When cubic Ni4In5Sn3 (space group P-43m, No. 215) is calculated with OFR2 (remark: doubtful), the NiSn2–NiIn2 mixing energy (Fm-3m endmembers as reference) is -25.14 meV per atom.